Formula  Case  Method  Remark  Voronoi polyhedral volume of the S solute atom [Å^3]
sulfur on Ru sites in the RuAl(110) / Ti-terminated TiN(111) coincidence interface  ground-state solute site, one solute per 1.64 nm² of interface, lattice-matched at 13:21 surface cells with a 11.3° twist, TiN strained by 1.7% and -1.2%  r²SCAN  an idealized interface, with no sites tried inside the TiN  14.9